Calculated properties

Pb3Sn2S2Te3 (space group Cm), (010) surface, 8.7 Å film by HISS+SOC => theoretical E_gap 1.07 eV
MoRu4Ni3 (space group Pmm2) by r²SCAN+rVV10 => theoretical E_gap 0.00 eV
Au6Sn3Bi (space group Cmc21) by HSE => theoretical E_gap 0.00 eV
Cu5Sn(100) (space group Cmmm), 5.7 Å slab by HSE03 => theoretical E_gap 0.00 eV; vs expt.: bulk Cu5Sn (phase not stated): band gap 0 eV (metallic, no gap)
VWAsP (space group Pmn21), (010) surface, 17.1 Å film by r²SCAN => theoretical E_gap 0.00 eV
Pt2Ni5(100) (space group C2/m), 4.0 Å slab by HSE => theoretical E_gap 0.00 eV
PdSnS (space group Pca2_1) by HSE => theoretical E_gap 0.37 eV
Co3Ag2Cu2(100) (space group I4mm), 5.3 Å slab by HISS => theoretical E_gap 0.00 eV